Simulation summary

[CAM-B3LYP] tetragonal Ga3Al4As7 (I-4m2): calculated largest Eg near the Fermi energy = 4.422 eV, calculated energy separation between the highest filled and lowest empty states = 4.422 eV
[v2-sregTM] tetragonal Hf8B5C3 (I4/mmm): electronic density of states near the Fermi level (within about 0.4 eV) = 0.405 states/eV per atom
[hybrid DFT (HSE06)] monoclinic Bi3AsS3 (P21/m), Bi_S^{×} (site 2 of 3), 28-atom host supercell: calculated largest Eg near the Fermi energy = 0.463 eV, calculated energy separation between the highest filled and lowest empty states = 0.000 eV
[DFT (r2SCAN)] tetragonal Y2ScCu3 (P4/mmm), V_Y^{×}, vs. pure elements, 24 atoms/cell (remark: doubtful): energy of formation = 2.1 eV
[PET-OMat-S (machine-learned potential)] orthorhombic Fe3Ni2Pd3 (Cmmm): transverse wave speed cT in a polycrystalline solid = 2.733 km/s, θD^el = 385.2 K
[hybrid DFT (HSE06)] chalcopyrite ZnSiP2, Sn_Si, with 25% tin: calculated largest Eg near the Fermi energy = 2.000 eV, calculated energy separation between the highest filled and lowest empty states = 2.000 eV; vs observed: undoped ZnSiP2 (chalcopyrite, I-42d): band gap = 2.07 eV (pseudodirect)
[DFT (PBEsol)] orthorhombic Cu2ZnSiS4 (Pmn21), Cd_Zn, on 1 of 4 sublattice sites: substitutional energy = 0.4 eV
[SG4] orthorhombic Pt4CuAl3 (Fmmm), (100) surface plane, 9.9 Å thick film (remark: doubtful): electronic density of states near the Fermi level (within about 0.2 eV) = 0.390 states/eV per atom
[HSE03] tetragonal SrRhZn (P4/nmm), (100) surface plane, 11.2 Å thick film: calculated band-gap energy = 0.0 eV
[HSE12] HfSn3S4Se4 (P1), Te substituting for S (site 1 of 3), 1 in 12: calculated largest Eg near the Fermi energy = 1.288 eV, calculated energy separation between the highest filled and lowest empty states = 1.288 eV
[DFT (r2SCAN)] tetragonal Rb2ZrCl4Br2 (I4/m), (101) surface plane, 6.0 Å thick film: surface energy γ = 0.1 J/m^2
[r2SCAN+SOC] tetragonal RhPt3 (I4/mmm): electronic density of states near the Fermi level (within about 0.2 eV) = 1.660 states/eV per atom, Fermi velocity averaged over the Fermi surface = 3.150 10⁵ m/s
[DFT (r2SCAN)] trigonal Ag2Cu (P-3m1), Ag_Cu^{×} (12-fold site), 36-atom host supercell, Cu-rich regime: energy of formation = -0.2 eV
[DFT (PBEsol)] tetragonal ordered Ge0.125Si0.875 (I-42m), Al_Si (site 2 of 3), on 1 of 28 sublattice sites: substitutional energy = 0.9 eV
[hybrid DFT (HSE06)] γ-CuI (F-43m), (110) surface, 6.3 Å film: electron affinity χ = 3.7 eV; vs observed: CuI (F-43m): electron affinity = 3 eV
[PET-OMat-S (machine-learned potential)] Mo3RuFe8 (P3m1), neutral Fe vacancy (site 2 of 4), 36-atom cell, from the pure elements: energy of formation = 1.7 eV
[hybrid DFT (HSE06)] tetragonal CaFeNiSi2 (I-4m2), V_Si^{×}, 45-atom host supercell: electronic density of states near the Fermi level (within about 0.4 eV) = 0.318 states/eV per atom, spin polarization P close to the Fermi level = 21.55 %, total magnetization of the cell = 23.11 μB, largest on-site spin moment = 3.149 μB
[SG4] Ti2N2S (P63/mmc), P substituting for S, 1 in 6: electronic density of states near the Fermi level (within about 0.4 eV) = 0.157 states/eV per atom
[TM] trigonal TaV3Ga2C2 (P3m1), Fe_V (site 1 of 3), with 8.33% iron (remark: doubtful): total magnetization of the cell = 1.729 μB
[DFT (r2SCAN)] tetragonal Ti2Ni2Al (P4/mbm): electronic density of states near the Fermi level (within about 0.2 eV) = 0.563 states/eV per atom
[MACE-MPA-0 (machine-learned potential)] tetragonal Cs2IrCl4Br2 (I4/mmm): c44 = 4.68 GPa, ν_VRH = 0.264, longitudinal sound speed in the polycrystalline material = 1.914 km/s, transverse wave speed cT in a polycrystalline solid = 1.084 km/s, θD^el = 109.8 K
[HISS] Au2AgIn2Sn (P-4m2), neutral Sn-on-Ag antisite, 24-atom cell (remark: doubtful): electronic density of states near the Fermi level (within about 0.4 eV) = 0.272 states/eV per atom
[r2SCAN+D3(BJ)] hexagonal YFBr2 (P63/mmc), 2D form, layer count 3: electron affinity χ = 3.4 eV
[hybrid DFT (HSE06)] tetragonal Zn2CdInGa2 (P4mm): electronic density of states near the Fermi level (within about 0.4 eV) = 0.320 states/eV per atom
[r2SCAN+SOC] rhombohedral AuSnSb (R3), Zn_Au (site 1 of 3), on 1 of 12 sublattice sites: substitutional energy = 0.2 eV
[DFT (PBEsol)] monoclinic K2SnSeTe (P21/m): formation energy from the elements = -0.8 eV per atom
[DFT (r2SCAN)] monoclinic Ge7Si4C (Cm), V_Ge^{×} (site 4 of 7), 36-atom host supercell (remark: doubtful: the result may have an error that comes from the set-up or the analysis): mean radial shift ⟨Δr⟩ of the defect's first neighbours (negative if inward) = 0.418 Å
[DFT (r2SCAN)] orthorhombic Pb3SnSSe3 (Amm2), V_Se^{×} (next to 4 Pb and 2 Sn), vs. pure elements, 32 atoms/cell: energy of formation = 2.3 eV
[DFT (r2SCAN)] rhombohedral TaNb2C2 (R-3m): electronic density of states near the Fermi level (within about 0.2 eV) = 0.341 states/eV per atom
[rVV10] monoclinic SnI2 (C2/m), 2D form, layer count 1: cleavage energy Ecl = 0.2 J/m^2
[DFT (r2SCAN)] Ba2YHfO6 (Fm-3m): electronic density of states near the Fermi level (within about 0.4 eV) = 0.815 states/eV per atom
[hybrid DFT (HSE06)] LaPd2Ga (R-3m), (10-10) surface, 7.6 Å film: workfunction = 3.2 eV